HgZn4S5 in I-4, +0.8% biaxial strain in the (001) plane; r2SCAN (remark: without LO-TO splitting); highest Γ-point phonon frequency 323 cm^-1